DFT results

| Crystal | Case | Method | Remark | Quadrupole coupling C_Q of ⁷¹Ga [MHz] |
|---|---|---|---|---|
| melt-quenched amorphous InGaZnO4 (quench rate 270 K/ps) | Ga atom (bonded to 5 O; 3.53 Å from the defect) at an O vacancy holding two H (charge 0; as two H on metals; the missing O was bonded to 3 Zn; nearest metals Zn at 1.6 Å, Zn at 2.1 Å, Zn at 2.3 Å, Zn at 3.1 Å and In at 3.7 Å) | HSE06 on r2SCAN geometries | such values missed their lab check; a learned potential made the glass | 13.6 |